First-principles data

Q: What does r2SCAN+rVV10 give for a bilayer of WSSe (S-W-Se from the bottom) on WSSe (Se-W-S from the bottom) with its upper layer shifted 1/6 of the cell's long diagonal from AbA AbA stacking (under a vertical pressure of 2 GPa, sites lettered from the bottom, anions in capitals, AbA BcB is at 1/3) (remark: not checked against measurements)?
A: The total energy (enthalpy under pressure) referenced to AbA BcB stacking is 83.81 meV per unit cell, the vdW gap d_vdW (atomic plane to atomic plane) is 3.216 Å and the out-of-plane potential difference (top minus bottom, in vacuum) is -17.8 mV.

Q: What does ωB97M-V//r2SCAN+rVV10 give for the reaction Ga(hfac)2* + F* + Hhfac(g) → Ga(hfac)3* + HF(g) at a top Ga atom (originally bonded to 6 F) on GaF3(01-12) (6-fold coordinated site) (surface area of 2.01 nm² per cell) (remark: not checked against measurements; a state may be metastable)?
A: The reaction energy ΔE for taking up the ligand is 1.21 eV.

Q: What does r²SCAN give for the O–vacancy complex (O_{As}–V_{Ga}) in ZB GaAs (charge -2, C3v symmetry, local vibrational mode: the only one, 2-fold degenerate) (remark: the cell may be too small)?
A: The wave number within the harmonic approximation is 403 cm-1, the harmonic wavenumber for a supercell of 64 lattice sites with single-k-point sampling is 406 cm-1 and the harmonic LVM frequency with the defect's ¹⁶O replaced by ¹⁸O is 382 cm-1.

Task: estimate the HSE result for Hf on Al's site next to interstitial O in α-Al2O3 in R-3c (in its lowest form at each charge) (remark: the supercell may bias an open shell's anisotropy; not checked against measurements).
Answer: lowest eigenvalue of the elastic dipole tensor in charge state +2, with the Fermi level at the VBM (positive for lattice expansion) 25.5 eV, intermediate principal value of the elastic dipole tensor (positive = expansive) for charge state +2, Fermi level at the VBM 26.2 eV and maximum eigenvalue of the elastic dipole tensor Pij for q = +2 and EF = E_VBM (positive = expansive) 44.5 eV

Q: What does rev-vdW-DF2 give for Cu(CF3C(O)CC(CF3)O) adsorbed on Al/Cu-terminated θ-CuAl2(101)?
A: The max. C-C bond length (adsorbate) is 1.53 Å, the r(Cu–O) within the adsorbate is 2.10 Å and the r_max(C–F), adsorbate-internal bonds is 1.37 Å.

Task: estimate the HSE06 ΔSCF on r2SCAN+rVV10 geometries result for a Cl atom (in Cl3Mo; bonded to Mo, and to Si of the surface; one of 2 alike) of reacted MoCl5 (split into Cl3Mo (on Si) and 2 × Cl (on Si)) on bare Si(100), with buckled dimers (p(2×2)) (coverage 0.85 per nm²) (remark: not checked against measurements; other products may be lower).
Answer: Cl 2p3/2 core-level shift (CLS) from the line of Cl bound to H in gas-phase HCl -3.41 eV

Task: estimate the r²SCAN result for an O atom (bonded to 3 In and 1 Zn; 2.69 Å from the defect) at an O vacancy with one H 2.1 Å away (charge -1; as H on metal; the missing O was bonded to 3 In; the metals nearest to the vacant site are In at 1.8 Å, In at 2.1 Å, In at 2.5 Å, In at 3.7 Å and In at 3.7 Å) in amorphous multicomponent oxide with In, Ga and Zn cations in a mole ratio of 3:1:2 (remark: such values missed their lab check; a learned potential made the glass; the structure isn't a minimum in HSE06; it may ionize in a larger cell; metals trap two of the electrons, and in HSE06 such forms are almost never as stable as charge +1).
Answer: C_Q (e²qQ/h) of ¹⁷O 0.98 MHz and quadrupolar asymmetry parameter ηQ 0.76

Q: What does HSE06 on r2SCAN geometries give for a Zn atom (bonded to 4 O; 3.42 Å from the defect) at interstitial H (charge -1; as a hydroxyl; nearest metals Ga at 2.4 Å, Ga at 2.5 Å, Ga at 2.6 Å, Ga at 2.8 Å and Zn at 3.0 Å) in amorphous gallium zinc oxide with an atomic Ga:Zn ratio of 2:1 (remark: such values missed their lab check; a learned potential made the glass; metals trap two of the electrons; includes a lasting rearrangement of the glass)?
A: The ⁶⁷Zn C_Q is 24.6 MHz.